Simulation summary

## β-cristobalite SiO2 (I-42d), +3% biaxial strain in the (100) plane
r²SCAN results
remark: doubtful
ε_zz (z normal to the (100) plane): 1.164 %

## NaTaOCl4 (C2), -2.4% biaxial strain in the (100) plane
rVV10 results
ε_zz (z normal to the (100) plane): 1.558 %

## PbO (Pnma), -3% biaxial strain in the (100) plane
r2SCAN+rVV10 results
ε_zz (z normal to the (100) plane): 2.225 %

## HgMoO4 (C2/c), -1.2% biaxial strain in the (100) plane
r²SCAN results
ε_zz (z normal to the (100) plane): 0.872 %